Computed values

Compound; Space group; Case; measured; Method; Remark; E_form [eV atom⁻¹]
PdAuSn8; C222; -; -; PET-OMat-S (machine-learned potential); -; -0.17
In8Se7S; Pm; -; -; r2SCAN+D3(BJ); -; -0.67
delta′-NbN; P63/mmc; -; NbN (phase not stated): formation enthalpy -237.7 kJ/mol (298 K); PBEsol; -; -1.36
C1 N2 Nb2 Ti1; P-3m1; -; -; PBE; -; -1.13
Bi1 Sb1 Se2 Te1; C2/m; -; -; MACE-MPA-0+D3(BJ) (machine-learned potential); -; -0.29
Al2 As2 In2 P1 Sb1; Cmmm; -; -; PBEsol; -; -0.05
Pd1 Pt1 Te4; P21/c; -; -; LDA; doubtful: it includes the strain energy of another functional's geometry; -0.25
As2 In6 P3 Sb1; P31m; -; -; PET-OMAD-S+D3(BJ) (machine-learned potential); -; -0.09
Fe1 Nb4 Se8; C2/m; two-dimensional (2D) nanosheet, layer count 1; -; PBE; doubtful: it includes the strain energy of another functional's geometry; -0.76
SnSSe; C2/m; -; -; PBE+D3(BJ); -; -0.46
SrCaTe2; P4/mmm; -; -; PBEsol; -; -1.68
PbSi5Ge3C3; Cm; -; -; r2SCAN; -; 0.36